| formula | symmetry | case | theory | remark | energy released on relaxing charge state -1 from the equilibrium geometry of charge state -2 to its own [eV] | Huang–Rhys factor for lattice relaxation after the charge-state change -2 → -1, evaluated in charge state -1 | effective phonon frequency ħΩ for charge state -1 in the -1/-2 configuration coordinate diagram [meV] | energy released on relaxing charge state -2 from the equilibrium geometry of charge state -1 to its own [eV] | Huang–Rhys factor for lattice relaxation after the charge-state change -1 → -2, evaluated in charge state -2 | effective phonon frequency ħΩ for charge state -2 in the -1/-2 configuration coordinate diagram [meV] |
|---|---|---|---|---|---|---|---|---|---|---|
| rutile SnO2 | P42/mnm, No. 136 | V_Sn center, net spin 1 μB at charge -1 and 2 μB at charge -2, in a metastable form at charge -1 | r2SCAN | may be a broken-symmetry spin state; one charge is never the lowest (negative U); such values missed their lab check | 0.45 | 8.0 | 38 | 0.47 | 8.3 | 41 |